β-Si3N4 (No. 176), pair made of a P dopant on a Si site and a C dopant on a Si site, charge state +1, Cs symmetry / PBEsol at r²SCAN's lattice / interatomic distance d_C–N from the defect C, averaged over 3 adjacent N atoms 1.397 Å / shortest P–N bond length at the defect 1.557 Å
bare Ru(0001), surface Ru atom (bonded to 9 Ru, and to Hf of the adsorbate; level with the adsorbate-free surface's top heavy atom) beside the adsorbed product of the step HfCl4 → HfCl3* + Cl*, coverage 0.99 per nm² / r²SCAN on r²SCAN+rVV10 geometries (remark: the product may have lower forms) / net Bader charge of the ruthenium atom in the ground state -0.42 e / final-state partial charge on Ru from Bader analysis, including the charge of the core hole -0.66 e